DFT results

Within r2SCAN, orthorhombic Ba6Ti4Nb4O19 [Fmm2, no. 42] (temperature: 1000, phases: crystal) is found to have a volume of the crystal at 1000 K from ab initio molecular dynamics of 14.18 Å^3/atom.